First-principles data

With r²SCAN, we obtain for hexagonal vanadium molybdenum aluminum carbide (VMo2AlC2) (P63/mmc, no. 194) (in the unit cell of TiMo2AlC2) a ρ_ph(300 K) in the ab plane of 27.34 μΩ-cm, a phonon-induced electrical resistivity in the c direction at 300 K of 101.4 μΩ-cm, an e-ph coupling constant of 0.614 and an electron mean free path λ (300 K) of 3.306 nm. With r²SCAN, we obtain for tetragonal scandium gallium aluminum nitride (Sc2GaAlN4) (P4mm, no. 99) (remark: without LO-TO splitting) a highest-frequency Γ mode without LO–TO splitting of 778 cm-1. Calculations on tetragonal MgAg4Zn2Ga intermetallic (P4/mmm, no. 123) with r2SCAN+SOC yield a cell volume per atom of 16.3 Å^3/atom. Calculations on orthorhombic hafnium zirconium molybdenum nitride (Hf2ZrMoN4) (Pmmm, no. 47) with SevenNet-l3i5 (machine-learned potential) (remark: without LO-TO splitting) yield a highest-frequency Γ mode without LO–TO splitting of 511 cm-1. With r²SCAN, we obtain for Ti2Al (I4/mmm) a formation energy from the elements of -0.31 eV per atom. Calculations on rhombohedral tin chloride (SnCl3) (R-3, no. 148) with SCAN+rVV10 yield a cell volume per atom of 32.9 Å^3/atom. With r2SCAN+rVV10, we obtain for MgWS4 (C2/c) a computed band-gap energy of 0.81 eV. With r2SCAN+D3(BJ), we obtain for trigonal Pt3Se4Te2 (P3m1, no. 156) (-0.8% [11-20] uniaxial strain) a density of states within about 0.2 eV of the Fermi energy of 0.275 states/eV per atom, a total energy per atom referenced to zero strain of 0.521 meV atom⁻¹ and a σ (uniaxial, tension positive) of -0.980 GPa. With GGA-PBEsol, we obtain for rhombohedral mercury cadmium zinc telluride (HgCd3ZnTe5) (R3m, no. 160) a formation energy from the elements of -0.32 eV per atom. Calculations on rhombohedral strontium lutetium oxide (Sr3Lu4O9) (R3, no. 146) with GGA-PBEsol yield a cell volume per atom of 15.1 Å^3/atom. Calculations on orthorhombic calcium lanthanum silicide (CaLaSi2) (Cmcm, no. 63) (in the unit cell of BaLaSi2) with GGA-PBEsol yield a density of states within about 0.2 eV of the Fermi energy of 0.635 states/eV per atom. Calculations on CdTa2O6 (Imm2) (on the lattice of ZnTa2O6) with HSE06+BSE yield a binding energy E_b of the lowest-energy direct exciton of 0.457 eV and a refractive index at λ = 589 nm from the Bethe–Salpeter equation of 2.415.